Simulation summary

| crystal | case | functional | remark | ¹⁷⁷Hf Fermi contact hyperfine interaction [MHz] | ¹⁷⁷Hf anisotropic hyperfine parameter b (A∥ = a + 2b) [MHz] |
|---|---|---|---|---|---|
| baddeleyite-type hafnium dioxide | barium-tungsten pair (Ba_Hf–W_Hf), charge -1, spin 1/2, about C1 symmetry, nucleus: Hf with 7 O at 2.04 to 2.30 Å, 3.4 Å from the atom with the most spin | PBEsol on HSE06 geometries | hardly checked against measurements for such a metal; the isotropic part lacks core polarization | 29.4 | 1.17 |